At the PET-OMat-S (machine-learned potential) level, GdIr (space group P63/mmc) shows a formation enthalpy of -0.7 eV/atom.

According to RPA@r2SCAN, TiCoBi (space group F4̄3m, No. 216) has a formation enthalpy of -0.3 eV/atom.